DFT results

crystal	symmetry	case	functional	remark	result
triclinic HgPt2I6	#2	-	HSE06	-	calculated E_g^dir 2.11 eV
hexagonal RbFe2O4	#182	-	r2SCAN	-	maximum magnetic moment on an individual atom 3.12 μ_B; magnetic polarization J 0.00 T; energy advantage of parallel spin alignment over the best alternative arrangement -320 meV per magnetic atom
trigonal Li2Cu5S5	#156	spin-restricted	r2SCAN	-	E_form -0.55 eV per atom
monoclinic LiCuSbO4	#13	-	r²SCAN+D4	-	density 5.44 g/cm³
AgBi(CO3)2	R-3	-	r²SCAN+rVV10	-	net magnetic moment μ 0.00 μB/atom
monoclinic LiMn4O5	#3	-	r²SCAN+U	-	density 4.16 g/cm³
Mn2OCl2	Fddd	-	r²SCAN+U+rVV10	-	largest altermagnetic band splitting 0.31 eV; mean altermagnetic band splitting 0.088 eV; energy gain of the most stable altermagnetic configuration over the lowest non-altermagnetic one 0.7 meV per magnetic atom
tetragonal EuRu2Ge2	#139	-	r2SCAN	-	density 8.96 g/cm³; decomposition energy (negative if stable) -115 meV/atom; cohesive energy (E_coh) 5.11 eV per atom; electronic DOS g(E_F) 0.73 per eV per atom
rhombohedral Mn3MoO6	#146	-	r²SCAN+U	-	E_form -2.01 eV per atom
cubic Cs2NaEuBr6	#225	-	r²SCAN+rVV10	-	E_form -1.96 eV per atom
zircon-type ZrSiO4	-	-	r²SCAN+D4	-	net magnetic moment μ 0.00 μB/atom
rhombohedral Ba6Fe3Ge5Po5	#166	-	r2SCAN	the magnetic order is undecided	maximum magnetic moment on an individual atom 2.61 μ_B; magnetic polarization J 0.14 T; magnitude of the spin polarisation P at the Fermi energy 31 %; energy advantage of parallel spin alignment over the best alternative arrangement 0.0 meV per magnetic atom
LiMgF3	Pna21	-	r2SCAN	-	density 3.01 g/cm³; cohesive energy (E_coh) 4.72 eV per atom
tetragonal Na2ZrWN4	#82	-	r2SCAN	-	E_form -0.96 eV per atom
hexagonal RbKV2H6	#187	-	r²SCAN+rVV10	-	maximum magnetic moment on an individual atom 1.66 μ_B; magnetic polarization J 0.00 T; energy advantage of parallel spin alignment over the best alternative arrangement -339.3 meV per magnetic atom
tetragonal Ti3Fe4Al	#139	-	r2SCAN	-	density 6.64 g/cm³; decomposition energy (negative if stable) 44 meV/atom; cohesive energy (E_coh) 4.78 eV per atom; electronic DOS g(E_F) 0.54 per eV per atom